Calculated properties

With DFT (r2SCAN), we obtain for tetragonal EuGdH₄ in P4/mmm an avg. Bader vol. (Eu) of 20.3 Å³, an avg. Bader vol. (Gd) of 18.8 Å³ and an avg. Bader vol. (H) of 10.3 Å³.

With DFT (r2SCAN), we obtain for rhombohedral In₂Sc₅ in R3̄m an avg. Bader vol. (Sc) of 17.1 Å³ and an avg. Bader vol. (In) of 38.4 Å³.

Calculations on tetragonal Au₆Mg in P4/mmm with DFT (r2SCAN) yield an avg. Bader vol. (Mg) of 5.5 Å³ and an avg. Bader vol. (Au) of 21.0 Å³.

With r2SCAN+U, we obtain for monoclinic O₆Si₂SrV in C2/c an avg. Bader vol. (Sr) of 15.9 Å³, an avg. Bader vol. (V) of 10.0 Å³, an avg. Bader vol. (Si) of 2.8 Å³ and an avg. Bader vol. (O) of 14.5 Å³.

With DFT (r2SCAN), we obtain for GdCd3 in P63/mmc an avg. Bader vol. (Gd) of 19.8 Å³ and an avg. Bader vol. (Cd) of 24.9 Å³.

With r2SCAN+rVV10, we obtain for Rb2CoS2 in Ibam an avg. Bader vol. (Rb) of 28.5 Å³, an avg. Bader vol. (Co) of 12.4 Å³ and an avg. Bader vol. (S) of 34.2 Å³.

With DFT (r2SCAN), we obtain for monoclinic CLaZn in C2/m an avg. Bader vol. (La) of 23.0 Å³, an avg. Bader vol. (Zn) of 22.7 Å³ and an avg. Bader vol. (C) of 15.3 Å³.

With DFT (r2SCAN), we obtain for orthorhombic Bi₂O₅Ti in Pnma an avg. Bader vol. (Bi) of 19.2 Å³, an avg. Bader vol. (Ti) of 7.8 Å³ and an avg. Bader vol. (O) of 15.0 Å³.